Simulation summary

compound; space group; system; functional; strain energy Es [meV atom⁻¹]; mean in-plane stress (negative in compression) [GPa]
monoclinic C4 Ta2 Ti1 V1; #10; biaxially strained by +2% in the (010) plane; PET-OMAD-S (machine-learned potential); 13.44; 10.44